Compound	Space group	Functional	Magnetization M [μB/atom]
Sr2VRuO6	P-1	PBE+U	0.10